DFT results

cubic TiCu3RbSe4 in No. 215 / r2SCAN+rVV10 / volume 25.4 Å³/atom
orthorhombic SnCdSc in No. 65 / r2SCAN+rVV10 / density 7.02 g/cm³ / energy above competing phases 28 meV/atom / cohesive energy 3.48 eV/atom / states at Fermi level 0.42 per eV per atom
(100)-oriented B20 RhGe surface / r2SCAN / work function 4.57 eV
(111)-oriented orthorhombic SnIn5 surface in No. 65 / r2SCAN (remark: perhaps lowered by a distortion) / surface energy 0.30 J/m2
(10-17)-oriented rhombohedral PbTiB2O6 surface in No. 148 / r2SCAN / surface energy 0.55 J/m2
InGaAs2 in I-42d, (116) surface / r2SCAN+rVV10 / surface energy 0.91 J/m2
α-Mg3Sb2, neutral vacant Mg site, Mg-rich / r2SCAN+rVV10 / formation energy 1.48 eV
triclinic MoBa2O5 in No. 1 / HSE06 / formation energy -2.57 eV/atom
tetragonal Al7Ga8Ag16SbTe32 in No. 82 / PBEsol / calculated band gap 0.44 eV
monoclinic Cd5Ag5Mg2 in No. 12 / r2SCAN / shear modulus 18 GPa / Young's modulus 49 GPa
trigonal In2Te3 in No. 164 / r2SCAN+rVV10 / formation energy -0.36 eV/atom; vs measured: In2Te3 (F-43m): formation enthalpy -192 kJ/mol
monoclinic ZnCu2SiTe3S in No. 8, Te-site Sb / r2SCAN, against HSE06's band edges / defect's deepest level, from the nearer band edge 0.44 eV / defect's acceptor level, above the valence-band top 0.67 eV / defect's classical barrier to capture 0.69 eV / peak energy of the acceptor's emission 0.56 eV
monoclinic Zr32C16O12Cl in No. 10, no spin / r2SCAN / volume 13.4 Å³/atom
AlN in Fm-3m, Hg on Al's site / the study of a defect (r2SCAN, against HSE06's band edges, with one trapped carrier's self-interaction removed) / defect's formation energy in mid-gap, under the growth that favours it 7.09 eV
monoclinic InMgAgSe3 in No. 8 / NEVPT2 / energy of Co²⁺'s ⁴T1(F) band 0.736 eV / energy of Co²⁺'s ⁴T1(P) band 2.30 eV
tetragonal Pt8Sc in No. 139 / PBEsol / volume 15.2 Å³/atom